- Si-Si + S complex at a regular bond near the Si<sub>4</sub>O<sub>5</sub>N<sub>2</sub>/Si(001) interface, at a depth of 0.1 Å in amorphous Si<sub>4</sub>O<sub>5</sub>N<sub>2</sub> from interface 2: HISS (remark: one site in one model; a lower state of another sort isn't counted; the passivant doesn't stay bonded at the defect; includes a wider rearrangement of the stack; not checked against measurements) passivation reaction energy (negative if exothermic) exchanging atoms with orthorhombic S8 (Fermi level at mid-gap of Si) -0.83 eV, passivation reaction energy (negative if exothermic) from H2S, releasing H2 (Fermi level at mid-gap of Si) -0.33 eV
- wurtzite AlN in P63mc, Ga on Al's site next to Zr on Al's site, charge +1: DFT-r2SCAN Bader charge of N (one atom 1.2 Å from the defect's centre) -2.03 e, Bader charge of N (one atom 2.1 Å from the defect's centre) -2.20 e, Bader charge of N (mean over 2 atoms 2.5 Å from the defect's centre) -2.21 e, Bader charge of N (mean over 2 atoms 3.2 Å from the defect's centre) -2.20 e, Bader charge of N (one atom 3.4 Å from the defect's centre) -2.20 e, Bader charge of Al (mean over 2 atoms 3.9 Å from the defect's centre) 2.42 e
- the gas-phase dissociative ionization e⁻ + ZrCl3(hmds) → ZrCl2(hmds) + Cl⁺ + 2 e⁻, hmds: bis(trimethylsilyl)amido: ωB97M-V//ωB97X-D3(BJ) (remark: not checked against measurements) thermochemical threshold energy at 0 K 17.95 eV
- CoSi<sub>2</sub> in Fm-3m, Cd<sub>Co</sub> defect, element-rich limits at μ<sub>i</sub> = μ<sub>i</sub>(pure element) or where a vacancy formation energy reaches zero, other compounds neglected: PBEsol on r²SCAN geometries (remark: not checked against measurements) solution energy (Co-rich, Cd from bulk Cd) 3.94 eV, solution energy (Si-rich, Cd from bulk Cd) 2.20 eV
- dimerized Si(100) slab (2×1 reconstruction, one terminal H per dimer atom), band of the antisymmetric C-H stretch of CH3 bonded to O (6 modes per cell) at the reacting site after the step Si-H* + Hf(OMe)4 → Si-Hf(OMe)3* + MeOH, lateral cell size 1.2 nm²: rev-vdW-DF2 (remark: not checked against measurements; the product may have lower forms) infrared intensity (per cell, field normal to the surface) 54 km/mol
- monoclinic Ga<sub>2</sub>O<sub>3</sub>, (Li<sub>i</sub> + Zn<sub>Ga</sub>) complex, charge 0, on the Ga site with 6 O at 1.94 to 2.07 Å, atom: Zn with 6 O at 1.91 to 2.29 Å and 1 Li at 2.25 Å, part of the defect: HSE06 ΔSCF on r²SCAN geometries (remark: such values missed their lab check, which had only other elements) core-level Zn 2p binding-energy shift (relative to Zn on Ga's site at charge -1) 0.83 eV
- ferroelectric LiTaO3 in R3c, Pt on Li's site: DD-RSH-CAM (remark: a further charge may be stable) lowest stable charge -1 e
- SiO<sub>2</sub>/Si<sub>3</sub>N<sub>4</sub> stack, N atom (bonded to 1 B at 1.50 Å and 2 Si at 1.75 to 1.78 Å; bonded to the added B; 5.2 Å into the amorphous Si3N4 from the interface) at a Si dangling bond (backed by three N) with B in place of the Si (charge 0; 6.6 Å into the amorphous Si3N4 from the interface) in a stack: r²SCAN ΔSCF on HSE06 geometries (remark: atoms' shifts narrowly missed their lab check; one small model of the interface) core-level N 1s binding-energy shift (relative to the mean line inside the amorphous Si3N4 without the defect) 0.27 eV